formula	space group	theory	ΔHf [eV/atom]
Cu2SrBa3O6	C2, #5	MACE-MPA-0 (machine-learned potential)	-2.09